First-principles data

| crystal | symmetry | method | calculated band gap [eV] |
|---|---|---|---|
| Lu$_2$Sn$_2$S$_5$ | P$\bar{3}$m1 | HSE06+D3 | 0.89 |
| Li2Ba2AgAsTe2 | P63/mmc | DD-RSH-CAM with spin-orbit coupling | 1.68 |